{"formula": "B2 ScAg", "xc": "PBE", "near-Fermi-level density of states (DOS, window half-width ≈ 0.2 eV) [states/eV per atom]": 0.841, "avg. Fermi velocity vF [10⁵ m/s]": 4.431}